{"formula": "bixbyite diindium trioxide", "sg": "Ia-3", "case": "In-site B, In site of C2 symmetry, charge state +3, 1 unpaired electrons, B displaced off the site", "xc": "DFT (PBEsol)", "remark": "rough, as an atom is too loosely held to be harmonic", "on-site force constant of B along the softest direction [eV/Å²]": 19.8, "B self-force constant in the principal direction of intermediate stiffness [eV/Å²]": 22.7, "on-site spring constant k_max of boron in the direction of greatest stiffness [eV/Å²]": 32.1}
{"formula": "wurtzite zinc monoxide", "sg": "P6_3mc", "case": "O-site B, net charge +3, off-centre B in the optimised geometry, akin to an interstitial with an adjacent vacancy", "xc": "hybrid DFT (HSE06)", "remark": "from a small supercell, whose images affect the defect strongly; the force constants are rough", "on-site force constant of B along the softest direction [eV/Å²]": 14.0, "B self-force constant in the principal direction of intermediate stiffness [eV/Å²]": 37.9, "on-site spring constant k_max of boron in the direction of greatest stiffness [eV/Å²]": 49.1}